First-principles data

LAK on r2SCAN geometries gives an O atom (bonded to 1 In, 1 Ga and 2 Zn at 1.86 to 2.38 Å) in amorphous-phase InGaZnO₄ (no defects, quench #7) (remark: such values missed their lab check; a learned potential made the glass) a quadrupole coupling C_Q of ¹⁷O of 3.74 MHz.